Computed values

[DFT-r2SCAN] K interstitial in a-MoN, relaxed from the largest voids, mean over sites (remark: this method missed its lab check; a learned potential made the glass; other atoms move most in some hops; the glass settled further at some sites; an estimate, as the glass settled further at some sites; single hops understate the barrier to diffusion): transition-state solution energy for the easiest hop, relative to bulk potassium = 3.93 eV
[PBEsol on r2SCAN geometries] Sb interstitial in a-Ta4N5, relaxed from the largest voids, mean over sites (remark: the same calculation in r2SCAN missed its lab check; a learned potential made the glass; an estimate, as the glass settled further at some sites; single hops understate the barrier to diffusion): transition-state solution energy for the easiest hop, relative to bulk antimony = 3.76 eV
[RPBE on r2SCAN geometries] Bi interstitial in a-W36Si14N50, relaxed from the largest voids, mean over sites (remark: the same calculation in r2SCAN missed its lab check; a learned potential made the glass; an estimate, as the glass settled further at some sites; a lower path may be missing; the glass settled further at some sites; single hops understate the barrier to diffusion): transition-state solution energy for the easiest hop, relative to bulk bismuth = 3.92 eV
[PBEsol on r2SCAN geometries] Ta interstitial in a-MoN, relaxed from the largest voids, mean over sites (remark: the same calculation in r2SCAN missed its lab check; a learned potential made the glass; some hops end in hardly any well; an estimate, as the glass settled further at some sites; other atoms move most in some hops; single hops understate the barrier to diffusion): transition-state solution energy for the easiest hop, relative to bulk tantalum = 0.28 eV